Simulation summary

[r²SCAN] Na6(PO4)2·H2O (space group C2/c, no. 15): G-modulus = 29.1 GPa, Young's modulus E = 73.8 GPa, ν = 0.27, mass density = 2.72 g/cm³, B = 52.3 GPa, universal anisotropy index A^U = 0.39
[r²SCAN] Pd3CuNa4O8 (space group C2/m, no. 12): VB1–VB2 splitting in the spin channel of the VBM = 0.04 eV